{"formula": "orthorhombic tungsten oxytrichloride (WOCl3)", "sg": "Imm2, no. 44", "xc": "r2SCAN+rVV10", "magnetization M [μB/atom]": 0.00}
{"formula": "LaSbSe", "sg": "P4/nmm", "xc": "HSEsol", "magnetization M [μB/atom]": 0.00}
{"formula": "rhombohedral Pt3Ga2Al3", "sg": "R-3m, no. 166", "xc": "r²SCAN", "magnetization M [μB/atom]": 0.00}
{"formula": "tetragonal Mg4Mn2GeO8", "sg": "I4/mmm, no. 139", "xc": "r²SCAN", "magnetization M [μB/atom]": 0.00}
{"formula": "cubic beryllium fluoride (BeF2)", "sg": "F-43m, no. 216", "xc": "GGA-PBE", "magnetization M [μB/atom]": 0.00}
{"formula": "cubic RbCdScF6", "sg": "F-43m, no. 216", "xc": "r²SCAN", "magnetization M [μB/atom]": 0.00}
{"formula": "orthorhombic Ca2Tb3Si3", "sg": "Cmcm, no. 63", "xc": "r²SCAN", "remark": "4f moments left out", "magnetization M [μB/atom]": 0.11}
{"formula": "Ba4Zn2Ta2O11", "sg": "I4/mmm", "xc": "r²SCAN", "magnetization M [μB/atom]": 0.00}
{"formula": "tetragonal LaRhTl5", "sg": "P4/mmm, no. 123", "xc": "r²SCAN", "magnetization M [μB/atom]": 0.00}
{"formula": "orthorhombic CaCu2S2", "sg": "Pnnm, no. 58", "xc": "r²SCAN", "magnetization M [μB/atom]": 0.00}
{"formula": "rhombohedral potassium metathioborate (KBS2)", "sg": "R-3c, no. 167", "xc": "r2SCAN+rVV10", "magnetization M [μB/atom]": 0.00}
{"formula": "monoclinic KFe2SbO5", "sg": "C2/c, no. 15", "xc": "r2SCAN+U", "magnetization M [μB/atom]": 0.00}
{"formula": "hexagonal KMgBe3F9", "sg": "P6_3, no. 173", "xc": "r2SCAN0", "magnetization M [μB/atom]": 0.00}
{"formula": "MnCrO2(OH)2", "sg": "P1", "xc": "r2SCAN+U", "magnetization M [μB/atom]": 0.00}
{"formula": "tetragonal RaAg2Hg2S4", "sg": "P4/nbm, no. 125", "xc": "r2SCAN+rVV10", "magnetization M [μB/atom]": 0.00}
{"formula": "orthorhombic MoOsH", "sg": "Pmma, no. 51", "xc": "r²SCAN", "magnetization M [μB/atom]": 0.00}